Computed values

| compound | system | theory | remark | common logarithm of the net per-site reaction rate in s⁻¹ at 150 °C, competition from other reactions ignored | common logarithm of the net per-site reaction rate in s⁻¹ at 250 °C, competition from other reactions ignored | common logarithm of the net per-site reaction rate in s⁻¹ at 350 °C, competition from other reactions ignored |
|---|---|---|---|---|---|---|
| a-SiO2 (4.1 OH/nm²) | reaction O-H* + ZrCl4 → O-ZrCl3* + HCl at a full inhibitor layer of (dimethylamino)trimethylsilane (bound by SiMe3(NMe2) + H* → SiC3H9* + C2H7N; 2.8 per nm²), surface cell area 1.45 nm², p = 10 Pa | transition-state theory on r²SCAN+rVV10 | not checked against measurements; one patch of a glass that a learned potential made; the slab has a lower form; with estimated vibrations | -8.4 | -7.1 | -6.1 |